DFT results

formula	symmetry	case	method	remark	harmonic mean of the directional hole effective masses [m_e]
C14H9I	Pnma	at a pressure of 6 GPa	r2SCAN+D4+SOC	doubtful	1.590